Computed values

Ir2S3 (Pbcn), Pt substituting for Ir, 1 in 16; r2SCAN; lattice constant a: 8.505 Å; lattice constant b: 6.045 Å; lattice constant c: 6.181 Å; mean distance from the doped site to its 6 nearest neighbours: 2.421 Å; change in volume per atom: 0.568 %
RhP3 (Im-3); PBEsol; density of states within about 0.4 eV of the Fermi level: 0.132 states/eV per atom
PbGe3STe2Se (Cm); LDA; hole mass (harmonic mean over directions): 0.402 m_e
GaAlAsSb (Pmc21), (010) surface, 14.4 Å film; HSE12s; ionization energy: 5.01 eV
Cu4MnSc5(110) slab (P4/mmm), t_film = 6.7 Å; HISS; theoretical band gap: 0.00 eV
CdPb3Te4(11-20) slab (R-3m), t_film = 6.7 Å; HSE06; theoretical smallest direct gap: 0.960 eV
Ca3Ga4Mg2 (C2/m), neutral missing calcium atom (11-fold site), pure-element reservoirs, 27-atom supercell; PBEsol; formation energy: 1.95 eV
Ga3NiSi2Y3 (P31m), neutral missing silicon atom, pure-element reservoirs, 27-atom supercell; PET-OMat-S (machine-learned potential); formation energy: 1.53 eV
K4H2ClBr (P2/m), neutral Br vacancy, 32-atom cell; r²SCAN+D3(BJ)-ATM; net spin moment of the cell: 1 μB; largest spin moment on one atom: 0.019 μB
CHfSZr (R3m), neutral missing hafnium atom, 28-atom simulation cell; r2SCAN; mean outward shift of the defect site's first shell of neighbours: 0.130 Å; largest shift of a host atom: 0.132 Å
GaInN3Y, (100)-oriented film, film thickness ~11 Å, plane indexed on the ordered lattice, As replacing the outermost N atoms; AM05; theoretical band gap: 0.00 eV
ordered Hf1.5Zr0.5Al (P-3m1); PET-OMAD-S (machine-learned potential); volume: 19.5 Å³ per atom
SiSnTe3 (P-31m), two-dimensional (2D) nanosheet, 2 ML; r²SCAN+rVV10; work function: 4.92 eV
CoLa5Sn (P4/mmm), neutral cobalt-on-tin antisite defect, pure-element reservoirs, 28-atom supercell; MACE-MPA-0 (machine-learned potential); formation energy: 2.54 eV
PdRuTi4(110) slab (P4/mmm), t_film = 6.5 Å; PBEsol; theoretical band gap: 0.00 eV
Pt3TeS2Se3, As substituting for Se (site 3 of 3) in a sheet, 1 in 9; r2SCAN; theoretical widest gap near the Fermi level: 1.080 eV; theoretical gap between filled and empty levels: 0.000 eV